DFT results

| Formula | Space group | Method | Electrons per atom (filled shells, Ti 3d) | Band centre from the Fermi level (filled shells, Ti 3d) [eV] | Electrons per atom (filled shells, Nb 4d) | Band centre from the Fermi level (filled shells, Nb 4d) [eV] | Electrons per atom (filled shells, In 5s) | Band centre from the Fermi level (filled shells, In 5s) [eV] |
|---|---|---|---|---|---|---|---|---|
| TiNbIn | P63/mmc | DFT (r2SCAN) | 2.9 | -1.40 | 4.3 | -1.65 | 1.1 | -6.32 |